Compound & Symmetry & Case & Theory & Mean atomic volume [Å³ per atom] \\
\hline
Sr₂PbNbO₆ & Fm3̄m & - & DFT-r2SCAN & 15.1 \\
ReWMo₂O₁₂ & I4mm & uniaxially strained by +2.4% along [001] & MACE-MPA-0 (machine-learned potential) & 14.7 \\